Calculated properties

We ran harmonic transition-state theory on rev-vdW-DF2 on the reaction N2H4* → 2 NH2* on Ru(0001) precovered with 3.1 Me-amd per nm² (1.59 nm² cell, Me-amd: N,N'-dimethylacetamidinate) (remark: this method missed its lab check on clean surfaces' barriers; any barrier to entering the layer is left out) and found that its log10(reaction probability per collision from the gas) at 300 °C, site blocking by the layer ignored is -2.8.